crystal	space group	method	Θ<sub>D</sub> (elastic) [K]
HfTa2C3	Immm	PBE	572.9
tetragonal ordered In<sub>0.5</sub>Ga<sub>0.5</sub>N	P-4m2	GFN1-xTB (tight binding)	350.1
cubic AgAl<sub>3</sub>	Pm-3m	MACE-MPA-0 (machine-learned potential)	203.6
tetragonal TaRbCs<sub>2</sub>O<sub>8</sub>	I-42m	MACE-MPA-0 (machine-learned potential)	216.3
orthorhombic SnSi<sub>2</sub>CGe<sub>2</sub>	Imm2	PET-OMat-S (machine-learned potential)	418.8
orthorhombic Ti<sub>2</sub>ZrN<sub>3</sub>	Immm	PBE	779.3
monoclinic YCdO<sub>2</sub>Br	P2<sub>1</sub>/m	MACE-MPA-0 (machine-learned potential)	220.1
Ag2CuSn	Pm	PBEsol	226.1
monoclinic AlSc<sub>2</sub>GaB<sub>2</sub>N<sub>6</sub>	Cm	PET-OMAD-S (machine-learned potential)	665.9
NaSbO2	C2/c	MACE-MPA-0 (machine-learned potential)	267.6
orthorhombic WVGe<sub>2</sub>Si<sub>2</sub>	Cmmm	PBE	552.0
monoclinic Sc<sub>4</sub>GaInN<sub>6</sub>	Cm	PET-OMat-S (machine-learned potential)	511.1